Computed values

* CuBC4N4 [P-43m], (111) surface: r²SCAN+rVV10 (remark: may be polar) specific surface energy 0.48 J/m²
* Ga2GeS [I-42d], (110) surface: r²SCAN+rVV10 specific surface energy 0.79 J/m²
* zinc-blende cadmium telluride(211) surface: r²SCAN specific surface energy 0.39 J/m²
* monoclinic CdSb2S4(001) surface [C2/m, #12]: r²SCAN specific surface energy 0.07 J/m²
* monoclinic Bi3PrSe6(10-1) surface [P21/m, #11]: r²SCAN+rVV10 specific surface energy 0.38 J/m²
* cubic thallium tantalum selenide(100) surface [I-43m, #217]: r²SCAN specific surface energy 0.18 J/m²
* half-Heusler SnAuMg(110) surface: r²SCAN specific surface energy 0.90 J/m²
* antiperovskite SnSr3O(210) surface: r²SCAN specific surface energy 0.88 J/m²